Calculated properties

Crystal  Space group  Case  Method  Remark  Result
Si-N bond-breaking reaction in wet etching of silicon nitride by aqueous F⁻ (cluster model Si(OH)3-NHSiH3)  -  explicit solvation by 4 further H2O, 1 mol dm⁻³ etchant, by an associative mechanism  PBE0-D3(BJ)/SMD//B3LYP-D4  this method missed its lab check  complexation free energy at 25 °C (reactant complex minus separated reactants) 8.0 kJ mol⁻¹; ΔG‡(TS1) vs. separated reactants (Si–F formation, 25 °C) 44.9 kJ mol⁻¹; G(first intermediate, adduct) − G(separated reactants) at 25 °C 30.0 kJ mol⁻¹; ΔG‡(TS2, H transfer) measured from the separated reactants at 25 °C 54.4 kJ mol⁻¹; Gibbs free energy change from the separated reactants to the second intermediate, an adduct, at 25 °C 47.2 kJ mol⁻¹; ΔG(separated reactants → adduct IM3) at 25 °C 35.0 kJ mol⁻¹
HCOOH* → HCOO* + H* on Rh(111) at a MeCp precoverage of 1.9 nm⁻²  -  in-plane cell area 1.57 nm²  r²SCAN+rVV10//rev-vdW-DF2  not checked against measurements; the slab's lower magnetic state isn't used  energy change of the surface reaction, each species adsorbed on its own -0.99 eV
cubic Dy₂O₃  -  Ni dopant on a Dy site, on the 8a site with 6 O neighbours at a mean 2.28 Å  G0W0 from r²SCAN + r²SCAN relaxation energies  less sure for a partly filled d or f shell; a charge may not be stable; the host's gap may be too narrow; not converged with the cell's size; not checked against measurements  trap level Et − Ev (+1/0) 1.81 eV
amorphous indium-zinc oxide (5:1 In:Zn)  -  In atom (bonded to 5 O; 3.60 Å from the defect) at interstitial H (charge -1; as a hydroxyl; nearest metals Zn at 2.5 Å, In at 2.6 Å, In at 2.9 Å, In at 2.9 Å and In at 3.0 Å)  r²SCAN  not checked against measurements; a learned potential made the glass; it may ionize in a larger cell; metals trap two of the electrons, and in HSE06 such forms are almost never as stable as charge +1; without the cell's charged background, about 0.2 eV higher per unit of positive charge; with the core hole its sign may differ  initial-state In 1s core-level shift (CLS) from the mean In binding energy in the defect-free film -0.28 eV; initial-state ΔBE(In 1s) vs. the same atom without the defect 0.03 eV
V_O–N complex near the m-HfO2(001)/a-SiO2 interface  -  depth in a-SiO2 = 0.6 Å, relative to interface 1  HSE06  one site in one model; a metastable level; the defect moves or rebonds away from this site; includes a wider rearrangement of the stack; this method missed its lab check  defect level (+1/0) measured from the valence band edge of monoclinic HfO2 3.30 eV
In2O3 (Ia-3) with Ta on 1.56% of the In sites (4.8×10²⁰ cm⁻³)  -  periodic array of neutral dopants, site beside 6 O, at the undoped r2SCAN lattice, site symmetry 2  r²SCAN  the same calculation in HSE06 missed its lab check; another form is close in energy, and other methods may prefer it  optical effective mass change with SOC relative to the value without SOC (undoped host, rigid bands, equal electron count) 0.0 %
amorphous Ga_1Sn_1O_x  -  -  HSE06  a learned potential made the glass; this method's gaps are too narrow, to judge by measurements; larger cells give narrower gaps  calculated band gap counting localized tail states as band states 2.63 eV
hydroxylated alpha-phase Al2O3 (0001) with 15.3 × 10¹⁴ bridging OH groups per cm²  -  surface Al atom (bonded to 5 O; 1.4 Å below the adsorbate-free surface's top heavy atom) beside intact adsorbed WOCl4, θ = 0.73 nm⁻²  r²SCAN ΔSCF on r²SCAN+rVV10 geometries  its lab check passed, but had no case like this; its calibration, in a metal, may not carry over; a bond of the surface opens  Al 2p3/2 BE (vs. E_vac of the adsorbate-free surface, one-point calibration to experiment) 77.98 eV
(2×1) Ge(100) with Cl on every dimer atom, one each, after 4.7 nm⁻² of the Cl is displaced by F  -  removal of one surface atom as GeF(g), surface area of 1.28 nm² per cell  rev-vdW-DF2//r²SCAN+rVV10  not checked against measurements; an upper bound  removal energy at the easiest site found, with any ligands taken from the surface 3.51 eV
PtAl2  Fm-3m, #225  In(Al) defect, chemical potentials bounded by the elemental phases or spontaneous vacancy formation, competing compounds not considered  RPBE on r²SCAN geometries  not checked against measurements  solution energy of In under Pt-rich conditions, relative to bulk In -0.32 eV; solution energy of In under Al-rich conditions, relative to bulk In 0.99 eV
amorphous In2O3  -  O atom (bonded to 3 In; 3.47 Å from the defect) at interstitial H (charge -1; as H on metal; nearest metals In at 1.7 Å, In at 2.2 Å, In at 2.6 Å, In at 2.8 Å and In at 2.9 Å)  r²SCAN  such values missed their lab check; a learned potential made the glass; usually not the lowest form at this charge  C_Q (e²qQ/h) of ¹⁷O 4.94 MHz; quadrupolar asymmetry 0.34
Te-doped BP (F-43m, 3.12% of P sites substituted, 1.3×10²¹ cm⁻³)  -  periodic dopants in the neutral charge state, lattice vectors of the r2SCAN-relaxed undoped host, spin-orbit effects omitted  LAK on r²SCAN geometries  not checked against measurements  ratio of free-electron concentration to dopant concentration 1
bare Mo(110)  -  band of the Mo-F stretch of F bonded to Mo and W (mixed with the W-F stretch of F bonded to Mo and W; 2 modes per cell) at the reacting site after the step WF4* → WF3* + F* (earlier: WF6 dissociates at its bond to F, then the fragment gives F to the face), 1.1 nm² cell  r²SCAN+rVV10  the product may have lower forms  avg. bond length (stretching bonds) 2.167 Å; Cartesian interatomic force constant along the bond 4.9 eV/Å²; participation of the named motion in the band 73 %
SiO2(101) (α-cristobalite, 4.9 single silanols/nm²)  -  band of the O-H stretch of hydrogen-bonded OH bonded to Si (the highest in wavenumber of 3 such; one mode per cell) at the reacting site after the step O-H* + Si(nPr)(OMe)3 → O-Si(OMe)3* + C3H8, in-plane cell area of 1.6 nm²  rev-vdW-DF2  not checked against measurements; the product may have lower forms  infrared intensity per cell for polarization perpendicular to the surface 10 km/mol
amorphous InGaZnO4 (cooled at 3 K/ps)  -  Zn atom (bonded to 5 O; to 4 O without the defect; 2.54 Å from the defect) at interstitial H (charge +1; as a hydroxyl; nearest metals Ga at 2.4 Å, Zn at 2.5 Å, In at 2.9 Å, Zn at 3.0 Å and Ga at 3.3 Å)  r²SCAN  not checked against measurements; a learned potential made the glass; without the cell's charged background, about 0.2 eV higher per unit of positive charge; with the core hole its sign may differ  initial-state Zn 1s core-level shift (CLS) from the mean Zn binding energy in the defect-free film -0.03 eV; initial-state ΔBE(Zn 1s) vs. the same atom without the defect -0.06 eV
wurtzite AlN  P63mc  Be on Al's site next to Mg on Al's site, in its lowest form at each charge  DD-r²SCAN  not checked against measurements  Ω_rel at q = 0 4.0 Å3; slope of the defect formation energy versus biaxial strain in the (001) plane (tensile positive) for charge state 0 -45 meV/%; minimum ∂E_form/∂ε over orientations, uniaxial tension along [100] with lateral relaxation, charge state 0 -34 meV/%; dE_f/dε for uniaxial stress ∥ [100] (ε > 0 in tension, q = 0, max. over orientations) 4 meV/%
bare Cu(100)  -  ordered monolayer of the carboxylic acid C13H10O2 (R-COOH → RCOO* + ½ H2, R = biphenyl-4-yl), 5.26 molecules per nm², 2 per cell  optB88-vdW on rev-vdW-DF2 geometries  not checked against measurements; noisy by about 0.05 eV  substrate work function before coating 4.84 eV
m-HfO2  -  (Ba(Hf)–Ta(Hf)) defect complex, charge -2, spin 1/2, about C1 symmetry, nucleus: Ta with 7 O at 1.94 to 2.35 Å, part of the defect and with the most spin  HSE06  transition-metal guests' couplings missed their lab check; much of the isotropic part may be the PAW potential's error; the PAW potential made test molecules' isotropic parts too large; the orbital term is left out, and may be large; the isotropic part lacks core polarization; in a test radical the isotropic part was over 25% off the all-electron value  tantalum-181 hyperfine A-tensor principal value closest to zero -358 MHz; intermediate-magnitude principal value of the ¹⁸¹Ta hyperfine coupling tensor -402 MHz; tantalum-181 principal hyperfine parameter of greatest magnitude -593 MHz
Se-site-doped 2H-WSe2 (P63/mmc) with an atomic ratio Br/(Se + Br) of 1% (3.2×10²⁰ cm⁻³)  -  ordered uncharged dopants in a bulk layered crystal, r2SCAN+rVV10-optimized lattice of the undoped material, spin-orbit effects ignored  r²SCAN on r²SCAN+rVV10 geometries  not checked against measurements  Fermi level relative to the conduction band minimum of the undoped host at the same electron concentration with a jellium background 0.100 eV
otherwise H-passivated (111) surface of Si  -  band of the Si-H stretch of SiH bonded to three Si (one mode per cell) beside the reacting site before the step SiH2Cl2(g) → SiH2Cl* + Cl* (at two neighbouring top atoms (bare Si and bare Si)), in-plane cell area of 1.2 nm²  PBEsol  -  avg. bond length (stretching bonds) 1.508 Å
gas-phase formation of Si(CH2CH3)3(CH3) and Zn(C2H5)(CH3) from Si(CH2CH3)2(CH3)2 and Zn(C2H5)2 via ligand exchange  -  -  ωB97M-V//ωB97X-D3(BJ)  not checked against measurements  ΔHr(T = 298 K) -10.4 kJ mol⁻¹; free enthalpy of reaction ΔrG at 100 °C and 1 bar -10.0 kJ mol⁻¹; free enthalpy of reaction ΔrG at 200 °C and 1 bar -9.7 kJ mol⁻¹; free enthalpy of reaction ΔrG at 300 °C and 1 bar -9.3 kJ mol⁻¹; free enthalpy of reaction ΔrG at 400 °C and 1 bar -8.9 kJ mol⁻¹
reaction SiH3CH3* → CH3* + SiH3* on Si-terminated tetragonal MoSi2(112) precovered with 19.4 Mo per nm²  -  in-plane cell area 1.24 nm²  RPBE//rev-vdW-DF2  -  apparent activation energy relative to the gas-phase reactant -0.81 eV
SiC  F-43m, #216  Fe_Si at the Si core of the Lomer edge dislocation, Burgers vector 1/2⟨110⟩, line along ⟨110⟩, glide plane (001), core structure: 5/7 ring, one defect per 12.3 Å of line  HSE06 on r²SCAN geometries  not checked against measurements; the crystal between the cell's cores is strongly sheared  bulk defect level (0/-1) above Ev 0.97 eV
tetragonal (P42/nmc) Hf0.5Zr0.5O2 with Y on 6.25% of the cation sites and W on 3.12% of the cation sites  -  stress-free, one quasi-random Zr15Hf14Y2WO64 cell  LDA  not checked against measurements  shortest lattice parameter of the pseudocubic cell 5.031 Å; second-longest pseudocubic lattice parameter 5.060 Å; long-axis lattice parameter of the pseudocubic cell 5.094 Å
In-Ga-Zn oxide (amorphous, 5:1:6 metal atomic ratio)  -  O atom (bonded to 1 In, 1 Ga and 2 Zn; 2.63 Å from the defect) at an O vacancy (charge 0; the missing O was bonded to 1 In, 1 Ga and 2 Zn; nearest metals Ga at 1.4 Å, Zn at 1.6 Å, Zn at 1.7 Å, In at 2.7 Å and Zn at 3.3 Å)  r²SCAN  such values missed their lab check; a learned potential made the glass  C_Q (e²qQ/h) of ¹⁷O -2.58 MHz; quadrupolar asymmetry 0.62
nitrogen on the oxygen site near the interface of a-Al2O3 on a-InGaZn4O7  -  0.0 Å into the amorphous Al2O3 from interface 1, at a site bonded to 2 Al + 2 Zn, Fermi level at the VBM of amorphous InGaZn4O7, against N2 molecules and O2 molecules  HSE06  one site in one model; includes a wider rearrangement of the stack; not checked against measurements  defect formation energy in charge state +2 1.67 eV
Mo3Si  Pm-3n, #223  vacancy-mediated migration of tantalum, substitutional on the Mo site, paired with V_Mo  PBEsol on r²SCAN geometries  not checked against measurements; an upper bound; activation energies built on it missed their lab check  activation energy for migration in the [100] direction 3.39 eV; upper bound on the 3D migration barrier 3.64 eV; highest saddle-point energy for solute jumps, relative to the most stable solute–vacancy pair 0.89 eV
H interstitial in amorphous In-W-Zn-O (In:W:Zn = 3:1:2)  -  model 3 (155 atoms/cell), Fermi level at EC, reservoir ½H2  DD-PBE0  a learned potential made the glass; not checked against measurements; includes a lasting rearrangement of the glass  lowest formation energy over all sites for a hydroxyl next to two trapped electrons at charge -1 -0.89 eV
reaction C2* → 2 C* on Al/Cu-terminated θ-CuAl2(101)  -  -  optB88-vdW//rev-vdW-DF2  the same calculation in rev-vdW-DF2 missed its lab check; the surface itself rearranges  intrinsic activation energy of the surface step, from the adsorbed reactant 1.45 eV
IrSi  Pnma  Mn migration by the vacancy mechanism, on Ir's site, paired with a vacancy of Ir, axes b < a < c, rich limits set by the pure elements or spontaneous vacancies, ignoring other compounds  PBEsol on r²SCAN geometries  the same calculation in r2SCAN missed its lab check; diffusion in real samples may be far faster  Q with thermal equilibrium vacancies (Ir-rich limit) 4.59 eV; Q with thermal equilibrium vacancies (Si-rich limit) 3.13 eV
the reaction OC(O)CFO* → CFO* + CO2* on Ir(100)  -  -  r²SCAN+rVV10//rev-vdW-DF2  not checked against measurements  energy change of the surface reaction, each species adsorbed on its own -1.08 eV
non-crystalline Ga2O3  -  Ga atom (with a share of the trapped electrons; neighbours O at 1.88, 1.92 and 1.93 Å; nearest metal Ga at 2.78 Å; 1.42 Å from the defect) at an O vacancy (charge 0; the missing O was bonded to 3 Ga; nearest metals Ga at 1.4 Å, Ga at 1.7 Å, Ga at 2.5 Å, Ga at 3.3 Å and Ga at 3.4 Å)  r²SCAN ΔSCF  not checked against measurements; a learned potential made the glass  core-electron binding energy shift ΔCEBE of Ga 2p from the Ga mean in the defect-free film -0.35 eV